Computed values

When the reaction Al(acac)I* → AlI* + acac* on Al/Sc-terminated Al3Sc(111) (acac: acetylacetonate) is calculated with rev-vdW-DF2 (remark: DFT didn't follow the whole path), the d_TS(Al-C), breaking bond is 3.34 Å, the TS imaginary mode frequency with a frozen slab (absolute value) is 41 cm-1, the net QTAIM charge on the adsorbate in the transition state is -1.84 e and the ZPE(TS) − ZPE(reactant state) is -0.05 eV.